compound  symmetry  theory  r²SCAN bandgap including SOC [eV]
Cu$_2$MgSe$_4$Si  No. 121  r²SCAN+SOC  1.21
Al$_2$N$_8$Si$_2$Sr$_5$  No. 60  r²SCAN+SOC  3.01